We ran r²SCAN on orthorhombic zirconium palladium silicide ZrPd3Si3 (Cmcm) and found that its mean Bader basin volume (Zr) is 13.9 Å³, its mean Bader basin volume (Pd) is 16.6 Å³ and its mean Bader basin volume (Si) is 13.9 Å³.
When tetragonal barium palladium antimonide Ba2Pd5Sb (I4mm) is calculated with r²SCAN, the mean Bader basin volume (Ba) is 26.9 Å³, the mean Bader basin volume (Pd) is 23.9 Å³ and the mean Bader basin volume (Sb) is 26.2 Å³.
When hexagonal tungsten disulfide (WS2) (P-6m2) is calculated with r2SCAN+rVV10, the mean Bader basin volume (W) is 12.7 Å³ and the mean Bader basin volume (S) is 23.4 Å³.
We ran r²SCAN on MgIrZn4 (P6/mmm) and found that its mean Bader basin volume (Mg) is 5.6 Å³, its mean Bader basin volume (Ir) is 22.3 Å³ and its mean Bader basin volume (Zn) is 14.7 Å³.
We ran r²SCAN on orthorhombic magnesium stannide (Mg2Sn) (Pnma) and found that its mean Bader basin volume (Mg) is 8.1 Å³ and its mean Bader basin volume (Sn) is 55.0 Å³.
We ran r²SCAN on Ba2PdO3 (Immm) and found that its mean Bader basin volume (Ba) is 23.3 Å³, its mean Bader basin volume (Pd) is 17.2 Å³ and its mean Bader basin volume (O) is 13.7 Å³.
When monoclinic Ca2TiO(PO4)2 (Cc) is calculated with r²SCAN, the mean Bader basin volume (Ca) is 12.1 Å³, the mean Bader basin volume (Ti) is 6.8 Å³, the mean Bader basin volume (P) is 2.7 Å³ and the mean Bader basin volume (O) is 13.7 Å³.
We ran r2SCAN+U on rhombohedral Sr2Fe3Sb(PO4)6 (R3) and found that its mean Bader basin volume (Sr) is 18.6 Å³, its mean Bader basin volume (Fe) is 7.5 Å³, its mean Bader basin volume (Sb) is 8.7 Å³, its mean Bader basin volume (P) is 2.8 Å³ and its mean Bader basin volume (O) is 15.6 Å³.
We ran r²SCAN on SrCaZnSn (F-43m) and found that its mean Bader basin volume (Sr) is 20.6 Å³, its mean Bader basin volume (Ca) is 16.2 Å³, its mean Bader basin volume (Zn) is 31.6 Å³ and its mean Bader basin volume (Sn) is 48.0 Å³.
We ran r²SCAN on tetragonal Y2AuIn intermetallic (P4/mmm) and found that its mean Bader basin volume (Y) is 16.9 Å³, its mean Bader basin volume (Au) is 31.4 Å³ and its mean Bader basin volume (In) is 34.3 Å³.
We ran r2SCAN+rVV10 on monoclinic MnTeS4 (P2/m) and found that its mean Bader basin volume (Mn) is 9.4 Å³, its mean Bader basin volume (Te) is 19.0 Å³ and its mean Bader basin volume (S) is 24.7 Å³.
We ran r²SCAN on tetragonal silver gold germanide Ag2Au8Ge (P4/mmm) and found that its mean Bader basin volume (Ag) is 15.3 Å³, its mean Bader basin volume (Au) is 19.2 Å³ and its mean Bader basin volume (Ge) is 13.7 Å³.
We ran r²SCAN on tetragonal HfZrMoRh intermetallic (P4mm) and found that its mean Bader basin volume (Hf) is 14.1 Å³, its mean Bader basin volume (Zr) is 14.1 Å³, its mean Bader basin volume (Mo) is 21.3 Å³ and its mean Bader basin volume (Rh) is 21.9 Å³.
When tetragonal thallium tin telluride Tl4SnTe3 (I4/mcm) is calculated with r2SCAN+rVV10, the mean Bader basin volume (Tl) is 28.4 Å³, the mean Bader basin volume (Sn) is 26.5 Å³ and the mean Bader basin volume (Te) is 37.9 Å³.
When monoclinic OsC3O3I2 (C2/m) is calculated with r2SCAN+rVV10, the mean Bader basin volume (Os) is 15.9 Å³, the mean Bader basin volume (C) is 9.5 Å³, the mean Bader basin volume (O) is 19.6 Å³ and the mean Bader basin volume (I) is 43.9 Å³.
We ran r2SCAN+rVV10 on C10H10O6 (P-1) and found that its mean Bader basin volume (C) is 8.3 Å³, its mean Bader basin volume (H) is 5.0 Å³ and its mean Bader basin volume (O) is 15.1 Å³.